DFT results

When CH3 adsorbed on TiN(111) terminated by a NH monolayer that continues the N sublattice (molecular adsorbate, areal density 1.08 nm⁻²) is calculated with RPBE (remark: an idealized termination; at best metastable, as a reacted form is lower in r2SCAN+rVV10; a bond of the surface opens), the shortest bond length between an C atom of the adsorbate and an N atom of the surface is 1.45 angstrom.